- orthorhombic LaCr₃O₆ [Pnma], temperature: 600: Boltzmann equation in r2SCAN+U (remark: without scattering by spins) isotropically averaged lattice contribution to the thermal conductivity at 600 K (DFT+U, r2SCAN functional) 3.80 W m-1 K-1, κ_lat along the lowest-conductivity axis (T = 600 K, BTE, r²SCAN+U) 2.96 W m-1 K-1, κ_lat anisotropy ratio (max/min) at 600 K from BTE calculations using r2SCAN with a Hubbard U correction 1.73
- tetragonal chromium niobate [I4₁md], temperature: 600: Boltzmann equation in r2SCAN+U (remark: without scattering by spins) isotropically averaged lattice contribution to the thermal conductivity at 600 K (DFT+U, r2SCAN functional) 4.90 W m-1 K-1, κ_lat along the lowest-conductivity axis (T = 600 K, BTE, r²SCAN+U) 4.63 W m-1 K-1, κ_lat anisotropy ratio (max/min) at 600 K from BTE calculations using r2SCAN with a Hubbard U correction 1.16